compound & symmetry & observed & theory & net magnetic moment [μB per atom] \\
\hline
Sn₂Nb₂O₇ & P2/c & - & r2SCAN & 0.00 \\
Zn₁₂PbSn₅Si₆P₂₄ & C2 & - & r2SCANh & 0.00 \\
Cu4Al3 & Cmcm & - & r2SCAN & 0.00 \\
ZnBe₂S₃ & Fdd2 & - & HSE06 & 0.00 \\
SrAgAs & P6₃/mmc & - & r2SCAN & 0.00 \\
CoSi & Cmcm & - & r2SCAN & 0.00 \\
TiGe₂NbO₆ & P1 & - & r2SCAN & 0.00 \\
Fe₃Ge & Pm-3m & saturation moment per atom = 1.65 μB (cubic) & r2SCAN & 1.95 \\
lithium pyrosilicate (Li₆Si₂O₇) & R-3 & - & r2SCAN & 0.00 \\
Bi₃HfGe₅BO₁₈ & P1 & - & r2SCANh & 0.00 \\
Rb2Ta3Ru8In2Sn5 & P4/mmm & - & r2SCAN+rVV10 & 0.00 \\
Co₂Zn & I4/mmm & - & r2SCAN & 1.09 \\
potassium bismuthate (KBiO₃) & P6₃22 & - & HSE06 & 0.00 \\
Na8WO6 & R-3 & - & r2SCAN & 0.00 \\
La₃BiO₃ & P4₂/mnm & - & r2SCAN+rVV10 & 0.00 \\
Cu3PS4 & I-42m & - & r2SCAN & 0.00 \\
Y₂Sc₂SnSiO & C2/m & - & r2SCAN & 0.22 \\
AlSi₃C₃N & Pmn2₁ & - & r2SCAN & 0.00 \\
K₂Mg₇Sn₂As₈ & P-4m2 & - & r2SCAN+rVV10 & 0.00 \\
ZnO & Pm-3n & ZnO (P63mc): saturation moment per atom = 0.0045 μB (298 K, defect-induced magnetism, 480 nm thick film, maximum versus thickness; bulk is diamagnetic, SQUID magnetometry) & r2SCAN & 0.00 \\
Rb₃La₄BiTiTa₄O₂₁ & P2₁/m & - & PBEsol & 0.00 \\
zinc sulphide (ZnS) & P6₄22 & - & PBEsol & 0.00 \\
CuAlSi₂TeS₅ & P2 & - & r2SCAN & 0.00 \\
Pd₅Au₄Sn & P4/m & - & r2SCAN & 0.00 \\
Ca₂PbY₂O₄(BO₃)₂ & P2₁/c & - & r2SCAN & 0.00 \\
Ta₃Se₂ & I4/mmm & - & r2SCAN+rVV10 & 0.00 \\
Sc₃MgN & Pm-3m & - & r2SCAN & 0.00 \\
RbPa₃O₈ & P-3m1 & - & r2SCAN+rVV10 & 0.00 \\
CuGe₆Te₇ & P-1 & - & r2SCAN+rVV10 & 0.00 \\
ordered Hg₀.₅Cd₀.₂₅Zn₀.₂₅Se & I-42m & - & HSE06 & 0.00 \\
YTc₂ & Fd-3m & - & r2SCAN & 0.00 \\
tritin tetroxide (Sn₃O₄) & P2₁/c & - & r2SCAN+rVV10 & 0.00 \\